Computed values

Compound	Space group	Method	Theoretical Eg [eV]
silver tantalum fluoride (AgTa2F12)	P-1, #2	HSE06	3.2